Computed values

[ωB97M-V//ωB97X-D3(BJ)] reaction Mo(CO)(N2)(g) + e⁻ → Mo(CO)⁻(g) + N2(g) (remark: not checked against measurements; a ground state's spin is unsure; spin-contaminated): thermochemical threshold energy at 0 K = -0.20 eV
[r²SCAN-D4//ωB97X-D3(BJ)] dissociative attachment process e + SnFBr3 → Br⁻ + SnFBr2 in the gas phase (remark: not checked against measurements): thermochemical threshold energy at 0 K = -0.39 eV
[B2GP-PLYP-D3(BJ)//ωB97X-D3(BJ)] the gas-phase dissociative electron attachment e⁻ + WBr6 → WBr5⁻ + Br (remark: not checked against measurements): thermochemical threshold energy at 0 K = -1.59 eV
[r²SCAN-D4//ωB97X-D3(BJ)] appearance of H⁺ from gaseous BH2(OH) under electron impact (co-products: BH(OH) + 2 e⁻) (remark: not checked against measurements): thermochemical threshold energy at 0 K = 17.81 eV
[B2GP-PLYP-D3(BJ)//ωB97X-D3(BJ)] appearance of F⁺ from gaseous SiF2I2 under electron impact (co-products: SiFI2 + 2 e⁻) (remark: not checked against measurements): thermochemical threshold energy at 0 K = 23.73 eV
[ωB97M-V//ωB97X-D3(BJ)] gas-phase dissociative ionization e⁻ + TiCl3(NMe2) → TiCl3 + NMe2⁺ + 2 e⁻ (remark: not checked against measurements; a ground state's spin is unsure; the ion is taken intact, though it has a lower isomer): thermochemical threshold energy at 0 K = 11.71 eV
[PBE0-D3(BJ)//ωB97X-D3(BJ)] appearance of F⁺ from gaseous WSF2 under electron impact (co-products: WSF + 2 e⁻) (remark: not checked against measurements): thermochemical threshold energy at 0 K = 23.26 eV
[CCSD(T)//ωB97X-D3(BJ)] gas-phase dissociative electron attachment e⁻ + (SiH2O)3 → H5O3Si3 (SMILES O1[SiH]O[SiH2]O[SiH2]1) + H⁻, parent molecule: cyclotrisiloxane (remark: not checked against measurements): thermochemical threshold energy at 0 K = 3.33 eV